DFT results

Q: What does rVV10 give for Zr₆Se₃S (Amm2)?
A: The shear modulus (Hill average) is 45.65 GPa, the Young's modulus (Hill average) is 111.4 GPa, the highest zone-centre vibration of the computed cell is 275.3 cm⁻¹, the energy of mixing from Zr3Se2 and Zr3S2 in the I4/mmm structure is 8.286 meV/atom, the Poisson's ratio (Hill average) is 0.220 and the longitudinal speed of sound in a polycrystal is 4.537 km/s.

Task: estimate the PET-OMat-S (machine-learned potential) result for HfZrSi (Ima2).
Answer: shear modulus (Hill average) 88.34 GPa, Young's modulus (Hill average) 215.8 GPa, Poisson's ratio (Hill average) 0.221, longitudinal speed of sound in a polycrystal 5.351 km/s, transverse speed of sound in a polycrystal 3.201 km/s and elastic Debye temperature 394.4 K

Task: estimate the PET-OMAD-S (machine-learned potential) result for Sc₃LiIn₃Si₂ (P6̄2m).
Answer: shear modulus (Hill average) 41.76 GPa, Young's modulus (Hill average) 106.2 GPa, elastic constant C11 130.6 GPa, elastic constant C12 54.58 GPa, elastic constant C13 56.08 GPa and elastic constant C33 105.3 GPa

Task: estimate the PET-OMAD-S (machine-learned potential) result for InGa3Al3P7 (R3m).
Answer: shear modulus (Hill average) 40.90 GPa, Young's modulus (Hill average) 104.4 GPa, elastic constant C11 139.9 GPa, elastic constant C12 49.83 GPa, elastic constant C13 41.51 GPa and elastic constant C33 153.6 GPa

Q: What does PET-MAD-S 1.6 (machine-learned potential) give for HfWGa (Imma)?
A: The shear modulus (Hill average) is 85.45 GPa, the Young's modulus (Hill average) is 215.4 GPa, the Poisson's ratio (Hill average) is 0.261, the longitudinal speed of sound in a polycrystal is 4.375 km/s, the transverse speed of sound in a polycrystal is 2.490 km/s and the elastic Debye temperature is 318.3 K.

Q: What does PET-OMat-S (machine-learned potential) give for HfTi2Zn3 (P4/mmm)?
A: The shear modulus (Hill average) is 48.67 GPa, the Young's modulus (Hill average) is 127.6 GPa, the elastic constant C11 is 139.5 GPa, the elastic constant C12 is 99.27 GPa, the elastic constant C13 is 99.22 GPa and the elastic constant C33 is 137.8 GPa.

Task: estimate the DFT-PBEsol result for ScZnAlO4 (R3m).
Answer: shear modulus (Hill average) 70.09 GPa, Young's modulus (Hill average) 186.9 GPa, elastic constant C11 285.3 GPa, elastic constant C12 139.9 GPa and elastic constant C13 131.1 GPa

Task: estimate the DFT (r2SCAN) result for M-type lutetium tantalate.
Answer: shear modulus (Hill average) 79.70 GPa, Young's modulus (Hill average) 207.3 GPa, Poisson's ratio (Hill average) 0.300, longitudinal speed of sound in a polycrystal 5.353 km/s and transverse speed of sound in a polycrystal 2.859 km/s